DFT results

At the r2SCAN+U level, K3NiOs2O9 [P-3m1] shows a ΔE_f of -1.5 eV atom⁻¹.
According to r2SCAN+U, Cr₂ScCaO₈ [I4̄m2] has a R at λ = 450 nm of 22 %, a R at λ = 550 nm of 19 %, a R at λ = 633 nm of 18 % and a R at λ = 650 nm of 18 %.